First-principles data

When the (11-20) facet of RbBiF6 (rubidium hexafluorobismuthate) (#148) (slab thickness = 3.9 Å) is calculated with DFT-HSE06, the electron affinity is 5.57 eV. When Al2AsInP2 (#8) is calculated with sX-LDA, the theoretical widest gap near the Fermi level is 1.822 eV and the theoretical gap between filled and empty levels is 1.822 eV. We ran DFT-r2SCAN on Co4FeGa8Ru (#123) (remark: doubtful) and found that its density is 8.374 g/cm³, its mean distance to the nearest neighbour is 2.464 Å, its lattice constant a is 5.714 Å, its lattice constant c is 5.772 Å, its mean distance from Fe to its 8 nearest neighbours is 2.450 Å and its mean distance from Ru to its 8 nearest neighbours is 2.516 Å. When AsFSrZn (#129) is calculated with DFT-HSE06, the formation energy is -2.04 eV per atom.